According to SevenNet-0 (machine-learned potential), Cu2ZnGeTe4 (I-42m) has a volume of 28.1 Å3/atom.
At the HSE06 level, ordered ZnGePSb0.5As0.5 (P1, triclinic) (+0.8% biaxial strain in the (001) plane) (remark: without LO-TO splitting) shows a highest-frequency Γ mode without LO–TO splitting of 373 cm^-1.
At the PBEsol level, HfIrAg2 (P4/mmm) shows a ρ_0λ averaged over transport directions of 10.30 10⁻¹⁶ Ω m², a ρ_0λ within the basal plane of 9.322 10⁻¹⁶ Ω m², a ρ_0 × λ (∥ c) of 13.04 10⁻¹⁶ Ω m², a polycrystalline Poisson's ratio ν (Hill average) of 0.396, a longitudinal sound velocity v_l (polycrystalline) of 3.896 km/s and a polycrystalline transverse sound velocity of 1.616 km/s.
According to PBEsol, MgLu2Ag (Fm-3m, cubic) has an elastic stiffness coefficient c44 of 39.33 GPa, an isotropically averaged Drude plasma energy of 4.293 eV, a ρ_0λ averaged over transport directions of 11.55 10⁻¹⁶ Ω m², a polycrystalline Poisson's ratio ν (Hill average) of 0.321, a longitudinal sound velocity v_l (polycrystalline) of 3.329 km/s and a polycrystalline transverse sound velocity of 1.711 km/s.
According to PBEsol, Ti4RhAu7 (C2/m, monoclinic) has a net magnetic moment μ of 0.28 μ_B/atom.
At the HSE06 level, ordered Cd0.8Hg0.2Se0.2Te0.8 (Imm2, orthorhombic) shows a volume of 34.1 Å3/atom.
At the HSE12s level, Cu10InSn (C2/m, monoclinic) (-0.8% biaxial strain in the (010) plane) shows a density of states within about 0.4 eV of the Fermi energy of 0.209 states/eV per atom.
At the PBEsol level, ZrVSn (I4/mmm) shows a compression modulus of 134 GPa.